Computed values

Compound & Symmetry & Case & Functional & Remark & Result \\
\hline
Ta$_{2}$Ag & P$\bar{3}$m1 & - & EAM (force field) & doubtful: it relaxed to a cell whose proportions differ from the given one's by over 8% & elastic constant C44 37.65 GPa; Poisson's ratio (Hill average) 0.361; longitudinal speed of sound in a polycrystal 4.005 km/s; transverse speed of sound in a polycrystal 1.865 km/s; elastic Debye temperature 237.6 K \\
Co$_{2}$Ni$_{3}$Si$_{10}$ & R$\bar{3}$m & - & MACE-MPA-0 (machine-learned potential) & - & elastic constant C44 53.29 GPa \\
PtSe & Fm$\bar{3}$m & using the PdSe cell parameters & PBE & - & elastic constant C44 12.97 GPa; Poisson's ratio (Hill average) 0.381 \\
SiSn & P-6m2 & - & LDA & - & elastic constant C44 27.90 GPa; Poisson's ratio (Hill average) 0.264; Vickers hardness (empirical estimate) 5.424 GPa; longitudinal speed of sound in a polycrystal 4.945 km/s; transverse speed of sound in a polycrystal 2.799 km/s; elastic Debye temperature 310.5 K \\